DFT results

With r2SCAN+rVV10, we obtain for intermetallic BaPd2Bi2(0 1 0) surface (#11) a surface energy of 0.83 J/m². With PBEsol, we obtain for the (100) surface of delta′-Ti2N (I41/amd) a surface energy of 2.12 J/m². With r2SCAN, we obtain for Ba3Sc2Te2O12(11-20) surface (#187) a surface energy of 0.76 J/m². With r2SCAN, we obtain for the (210) surface of ScCuAl2 (Fm-3m) (remark: perhaps lowered by a distortion) a surface energy of 0.91 J/m². Calculations on the (1 0 1) face of sodium bismuth sulfide (Na7BiS2) (#109) with r2SCAN+rVV10 yield a surface energy of 0.41 J/m². Calculations on KBa7In4Nb4O24(1 1 0) surface (#215) with r2SCAN yield a surface energy of 1.31 J/m². Calculations on intermetallic Nb3Ag(1 1 1) surface (#223) with r2SCAN yield a surface energy of 2.07 J/m². With r2SCAN, we obtain for the (10-13) face of scandium zirconium nitride (Sc5Zr5N4) (#164) a surface energy of 1.66 J/m². Calculations on Tl3PO4(21-30) surface (#173) with r2SCAN+rVV10 yield a surface energy of 0.32 J/m². Calculations on ordered Ba1.5Sr0.5Ge(0 1 1) surface (#11) with r2SCAN yield a surface energy of 0.53 J/m². With r2SCAN, we obtain for the (20-21) surface of Zr2SiAs (P63/mmc) a surface energy of 1.34 J/m². With r2SCAN, we obtain for intermetallic Ti2TaMnCo4(1 0 1) surface (#123) a surface energy of 2.69 J/m².